Calculated properties

At the r2SCAN+U level, Fe2BiCaO6 (No. 146) shows a magnetic moment of 0.10 μB per atom.